Relaxed structures from a DFT study of HBr adsorbed on bare Ag(111)

They can include metastable forms and reference structures, such as a clean host or a free molecule. Learned potentials proposed many of the starting structures, and made any amorphous part.

A slab (Ag64BrH), relaxed in r2SCAN+rVV10 with the first 32 atoms held:
66
Lattice="11.5303 0 0 -5.7651 9.9855 0 0 0 24" pbc="T T F"
Ag 0 1.664 5
Ag 2.883 1.664 5
Ag 5.765 1.664 5
Ag 8.648 1.664 5
Ag -1.441 4.161 5
Ag 1.441 4.161 5
Ag 4.324 4.161 5
Ag 7.206 4.161 5
Ag -2.883 6.657 5
Ag 0 6.657 5
Ag 2.883 6.657 5
Ag 5.765 6.657 5
Ag -4.324 9.153 5
Ag -1.441 9.153 5
Ag 1.441 9.153 5
Ag 4.324 9.153 5
Ag 1.441 0.832 7.354
Ag 4.324 0.832 7.354
Ag 7.206 0.832 7.354
Ag 10.089 0.832 7.354
Ag 0 3.329 7.354
Ag 2.883 3.329 7.354
Ag 5.765 3.329 7.354
Ag 8.648 3.329 7.354
Ag -1.441 5.825 7.354
Ag 1.441 5.825 7.354
Ag 4.324 5.825 7.354
Ag 7.206 5.825 7.354
Ag -2.883 8.321 7.354
Ag 0 8.321 7.354
Ag 2.883 8.321 7.354
Ag 5.765 8.321 7.354
Ag 2.859 0.014 9.691
Ag 5.74 0.015 9.692
Ag 8.623 0.013 9.689
Ag 11.506 0.013 9.688
Ag 1.417 2.51 9.689
Ag 4.3 2.51 9.69
Ag 7.182 2.51 9.69
Ag 10.065 2.511 9.694
Ag -0.026 5.006 9.694
Ag 2.859 5.007 9.689
Ag 5.741 5.007 9.689
Ag 8.625 5.006 9.694
Ag -1.465 7.505 9.684
Ag 1.42 7.504 9.687
Ag 4.3 7.503 9.69
Ag 7.18 7.504 9.686
Ag -0.023 1.674 12.028
Ag 2.858 1.679 12.031
Ag 5.737 1.679 12.033
Ag 8.618 1.675 12.029
Ag -1.468 4.162 12.038
Ag 1.421 4.175 12.027
Ag 4.298 4.176 12.034
Ag 7.174 4.175 12.029
Ag -2.91 6.686 12.022
Ag -0.026 6.685 12.021
Ag 2.856 6.672 12.03
Ag 5.739 6.673 12.029
Ag -4.352 9.17 12.034
Ag -1.469 9.169 12.039
Ag 1.416 9.17 12.034
Ag 4.297 9.167 12.031
H -1.49 6.091 14.094
Br -1.451 5.121 15.179

A slab (Ag64BrH), relaxed in r2SCAN+rVV10 with the first 32 atoms held:
66
Lattice="11.5303 0 0 -5.7651 9.9855 0 0 0 24" pbc="T T F"
Ag 0 1.664 5
Ag 2.883 1.664 5
Ag 5.765 1.664 5
Ag 8.648 1.664 5
Ag -1.441 4.161 5
Ag 1.441 4.161 5
Ag 4.324 4.161 5
Ag 7.206 4.161 5
Ag -2.883 6.657 5
Ag 0 6.657 5
Ag 2.883 6.657 5
Ag 5.765 6.657 5
Ag -4.324 9.153 5
Ag -1.441 9.153 5
Ag 1.441 9.153 5
Ag 4.324 9.153 5
Ag 1.441 0.832 7.354
Ag 4.324 0.832 7.354
Ag 7.206 0.832 7.354
Ag 10.089 0.832 7.354
Ag 0 3.329 7.354
Ag 2.883 3.329 7.354
Ag 5.765 3.329 7.354
Ag 8.648 3.329 7.354
Ag -1.441 5.825 7.354
Ag 1.441 5.825 7.354
Ag 4.324 5.825 7.354
Ag 7.206 5.825 7.354
Ag -2.883 8.321 7.354
Ag 0 8.321 7.354
Ag 2.883 8.321 7.354
Ag 5.765 8.321 7.354
Ag 2.859 0.013 9.689
Ag 5.742 0.014 9.69
Ag 8.623 0.014 9.691
Ag 11.506 0.011 9.685
Ag 1.417 2.513 9.693
Ag 4.301 2.511 9.689
Ag 7.183 2.51 9.691
Ag 10.064 2.51 9.685
Ag -0.022 5.006 9.695
Ag 2.858 5.007 9.694
Ag 5.742 5.008 9.688
Ag 8.623 5.008 9.687
Ag -1.466 7.503 9.689
Ag 1.418 7.504 9.688
Ag 4.301 7.505 9.689
Ag 7.182 7.503 9.689
Ag -0.036 1.672 12.019
Ag 2.86 1.675 12.026
Ag 5.741 1.679 12.031
Ag 8.621 1.68 12.037
Ag -1.48 4.174 12.02
Ag 1.427 4.185 12.035
Ag 4.305 4.177 12.028
Ag 7.178 4.177 12.033
Ag -2.909 6.673 12.029
Ag -0.028 6.68 12.027
Ag 2.859 6.679 12.029
Ag 5.74 6.673 12.031
Ag -4.351 9.168 12.031
Ag -1.468 9.169 12.034
Ag 1.415 9.171 12.033
Ag 4.298 9.167 12.035
H -0.006 2.9 14.084
Br 0.658 3.653 15.143

A slab (Ag64BrH), relaxed in r2SCAN+rVV10 with the first 32 atoms held:
66
Lattice="11.5303 0 0 -5.7651 9.9855 0 0 0 24" pbc="T T F"
Ag 0 1.664 5
Ag 2.883 1.664 5
Ag 5.765 1.664 5
Ag 8.648 1.664 5
Ag -1.441 4.161 5
Ag 1.441 4.161 5
Ag 4.324 4.161 5
Ag 7.206 4.161 5
Ag -2.883 6.657 5
Ag 0 6.657 5
Ag 2.883 6.657 5
Ag 5.765 6.657 5
Ag -4.324 9.153 5
Ag -1.441 9.153 5
Ag 1.441 9.153 5
Ag 4.324 9.153 5
Ag 1.441 0.832 7.354
Ag 4.324 0.832 7.354
Ag 7.206 0.832 7.354
Ag 10.089 0.832 7.354
Ag 0 3.329 7.354
Ag 2.883 3.329 7.354
Ag 5.765 3.329 7.354
Ag 8.648 3.329 7.354
Ag -1.441 5.825 7.354
Ag 1.441 5.825 7.354
Ag 4.324 5.825 7.354
Ag 7.206 5.825 7.354
Ag -2.883 8.321 7.354
Ag 0 8.321 7.354
Ag 2.883 8.321 7.354
Ag 5.765 8.321 7.354
Ag 2.859 0.013 9.692
Ag 5.743 0.014 9.689
Ag 8.624 0.014 9.69
Ag 11.505 0.015 9.689
Ag 1.417 2.51 9.69
Ag 4.301 2.51 9.691
Ag 7.183 2.51 9.689
Ag 10.065 2.51 9.689
Ag -0.023 5.005 9.687
Ag 2.858 5.007 9.691
Ag 5.741 5.006 9.691
Ag 8.624 5.006 9.691
Ag -1.467 7.503 9.69
Ag 1.42 7.504 9.686
Ag 4.3 7.503 9.69
Ag 7.183 7.503 9.693
Ag -0.027 1.68 12.033
Ag 2.856 1.681 12.031
Ag 5.74 1.68 12.033
Ag 8.622 1.679 12.032
Ag -1.465 4.174 12.032
Ag 1.416 4.175 12.033
Ag 4.297 4.176 12.033
Ag 7.179 4.173 12.032
Ag -2.916 6.666 12.03
Ag -0.019 6.671 12.025
Ag 2.857 6.672 12.033
Ag 5.735 6.671 12.03
Ag -4.355 9.172 12.029
Ag -1.463 9.176 12.026
Ag 1.417 9.168 12.035
Ag 4.296 9.169 12.032
H -1.217 7.309 14.017
Br -1.96 7.47 15.263

A slab (Ag64BrH), relaxed in r2SCAN+rVV10 with the first 32 atoms held:
66
Lattice="11.5303 0 0 -5.7651 9.9855 0 0 0 24" pbc="T T F"
Ag 0 1.664 5
Ag 2.883 1.664 5
Ag 5.765 1.664 5
Ag 8.648 1.664 5
Ag -1.441 4.161 5
Ag 1.441 4.161 5
Ag 4.324 4.161 5
Ag 7.206 4.161 5
Ag -2.883 6.657 5
Ag 0 6.657 5
Ag 2.883 6.657 5
Ag 5.765 6.657 5
Ag -4.324 9.153 5
Ag -1.441 9.153 5
Ag 1.441 9.153 5
Ag 4.324 9.153 5
Ag 1.441 0.832 7.354
Ag 4.324 0.832 7.354
Ag 7.206 0.832 7.354
Ag 10.089 0.832 7.354
Ag 0 3.329 7.354
Ag 2.883 3.329 7.354
Ag 5.765 3.329 7.354
Ag 8.648 3.329 7.354
Ag -1.441 5.825 7.354
Ag 1.441 5.825 7.354
Ag 4.324 5.825 7.354
Ag 7.206 5.825 7.354
Ag -2.883 8.321 7.354
Ag 0 8.321 7.354
Ag 2.883 8.321 7.354
Ag 5.765 8.321 7.354
Ag 2.859 0.014 9.688
Ag 5.745 0.016 9.684
Ag 8.623 0.014 9.692
Ag 11.505 0.015 9.688
Ag 1.417 2.51 9.69
Ag 4.301 2.51 9.691
Ag 7.183 2.509 9.689
Ag 10.065 2.509 9.688
Ag -0.024 5.006 9.69
Ag 2.859 5.007 9.691
Ag 5.741 5.006 9.69
Ag 8.624 5.007 9.695
Ag -1.468 7.501 9.691
Ag 1.42 7.505 9.685
Ag 4.3 7.503 9.689
Ag 7.184 7.502 9.695
Ag -0.027 1.679 12.034
Ag 2.856 1.68 12.032
Ag 5.739 1.68 12.035
Ag 8.622 1.679 12.033
Ag -1.465 4.17 12.028
Ag 1.416 4.175 12.031
Ag 4.296 4.175 12.033
Ag 7.177 4.171 12.03
Ag -2.92 6.664 12.037
Ag -0.015 6.675 12.02
Ag 2.857 6.673 12.034
Ag 5.732 6.671 12.03
Ag -4.353 9.174 12.027
Ag -1.459 9.178 12.019
Ag 1.414 9.168 12.039
Ag 4.296 9.169 12.031
H -1.298 7.778 14.117
Br -2.108 7.182 15.167

A slab (Ag64BrH), relaxed in rev-vdW-DF2 with the first 32 atoms held:
66
Lattice="11.6167 0 0 -5.8084 10.0604 0 0 0 24.18" pbc="T T F"
Ag 0 1.676 5.037
Ag 2.905 1.676 5.037
Ag 5.808 1.676 5.037
Ag 8.713 1.676 5.037
Ag -1.452 4.192 5.037
Ag 1.452 4.192 5.037
Ag 4.356 4.192 5.037
Ag 7.26 4.192 5.037
Ag -2.905 6.707 5.037
Ag 0 6.707 5.037
Ag 2.905 6.707 5.037
Ag 5.808 6.707 5.037
Ag -4.356 9.222 5.037
Ag -1.452 9.222 5.037
Ag 1.452 9.222 5.037
Ag 4.356 9.222 5.037
Ag 1.452 0.838 7.409
Ag 4.356 0.838 7.409
Ag 7.26 0.838 7.409
Ag 10.165 0.838 7.409
Ag 0 3.354 7.409
Ag 2.905 3.354 7.409
Ag 5.808 3.354 7.409
Ag 8.713 3.354 7.409
Ag -1.452 5.869 7.409
Ag 1.452 5.869 7.409
Ag 4.356 5.869 7.409
Ag 7.26 5.869 7.409
Ag -2.905 8.383 7.409
Ag 0 8.383 7.409
Ag 2.905 8.383 7.409
Ag 5.808 8.383 7.409
Ag 2.882 0.013 9.764
Ag 5.786 0.013 9.764
Ag 8.689 0.012 9.762
Ag 11.594 0.012 9.761
Ag 1.429 2.528 9.762
Ag 4.334 2.528 9.763
Ag 7.238 2.527 9.762
Ag 10.142 2.529 9.766
Ag -0.024 5.042 9.763
Ag 2.882 5.044 9.762
Ag 5.785 5.043 9.762
Ag 8.691 5.042 9.765
Ag -1.475 7.559 9.758
Ag 1.433 7.56 9.757
Ag 4.334 7.559 9.763
Ag 7.237 7.559 9.761
Ag -0.023 1.686 12.121
Ag 2.88 1.69 12.124
Ag 5.783 1.69 12.125
Ag 8.685 1.687 12.123
Ag -1.481 4.196 12.127
Ag 1.432 4.206 12.117
Ag 4.332 4.206 12.125
Ag 7.231 4.204 12.121
Ag -2.93 6.727 12.115
Ag -0.021 6.732 12.112
Ag 2.879 6.721 12.126
Ag 5.784 6.721 12.123
Ag -4.381 9.236 12.125
Ag -1.477 9.236 12.128
Ag 1.428 9.237 12.128
Ag 4.332 9.235 12.124
H -0.62 5.965 14.278
Br -1.034 5.084 15.376

A slab (Ag64BrH), relaxed in vdW-DF2 with the first 32 atoms held:
66
Lattice="12.2405 0 0 -6.1203 10.6006 0 0 0 25.4784" pbc="T T F"
Ag 0 1.767 5.308
Ag 3.061 1.767 5.308
Ag 6.12 1.767 5.308
Ag 9.181 1.767 5.308
Ag -1.53 4.417 5.308
Ag 1.53 4.417 5.308
Ag 4.59 4.417 5.308
Ag 7.65 4.417 5.308
Ag -3.061 7.067 5.308
Ag 0 7.067 5.308
Ag 3.061 7.067 5.308
Ag 6.12 7.067 5.308
Ag -4.59 9.717 5.308
Ag -1.53 9.717 5.308
Ag 1.53 9.717 5.308
Ag 4.59 9.717 5.308
Ag 1.53 0.883 7.807
Ag 4.59 0.883 7.807
Ag 7.65 0.883 7.807
Ag 10.71 0.883 7.807
Ag 0 3.534 7.807
Ag 3.061 3.534 7.807
Ag 6.12 3.534 7.807
Ag 9.181 3.534 7.807
Ag -1.53 6.184 7.807
Ag 1.53 6.184 7.807
Ag 4.59 6.184 7.807
Ag 7.65 6.184 7.807
Ag -3.061 8.834 7.807
Ag 0 8.834 7.807
Ag 3.061 8.834 7.807
Ag 6.12 8.834 7.807
Ag 3.053 0.005 10.292
Ag 6.113 0.004 10.292
Ag 9.173 0.005 10.292
Ag 12.233 0.004 10.292
Ag 1.523 2.653 10.291
Ag 4.583 2.654 10.292
Ag 7.643 2.654 10.291
Ag 10.703 2.653 10.291
Ag -0.008 5.303 10.287
Ag 3.053 5.305 10.292
Ag 6.113 5.304 10.292
Ag 9.173 5.305 10.291
Ag -1.539 7.956 10.286
Ag 1.525 7.957 10.286
Ag 4.583 7.955 10.292
Ag 7.642 7.955 10.292
Ag -0.004 1.769 12.801
Ag 3.057 1.769 12.801
Ag 6.117 1.769 12.801
Ag 9.177 1.769 12.802
Ag -1.535 4.417 12.797
Ag 1.528 4.417 12.796
Ag 4.587 4.419 12.801
Ag 7.647 4.419 12.801
Ag -3.064 7.069 12.799
Ag -0.003 7.071 12.783
Ag 3.057 7.07 12.8
Ag 6.117 7.069 12.801
Ag -4.594 9.719 12.801
Ag -1.534 9.719 12.801
Ag 1.527 9.72 12.802
Ag 4.586 9.719 12.801
H -0.021 6.763 15.199
Br -0.045 6.551 16.642
